1. In2TiO5 (Cmcm): r²SCAN calculated electronic band gap 3.18 eV
2. RhO2 (P42/mnm): r²SCAN mean coefficient of linear thermal expansion at 100 K 0.8 ×10⁻⁶ K⁻¹, mean coefficient of linear thermal expansion at 200 K 2.5 ×10⁻⁶ K⁻¹, mean coefficient of linear thermal expansion at 300 K 3.9 ×10⁻⁶ K⁻¹, mean coefficient of linear thermal expansion at 400 K 4.7 ×10⁻⁶ K⁻¹, mean coefficient of linear thermal expansion at 500 K 5.2 ×10⁻⁶ K⁻¹, mean coefficient of linear thermal expansion at 700 K 5.5 ×10⁻⁶ K⁻¹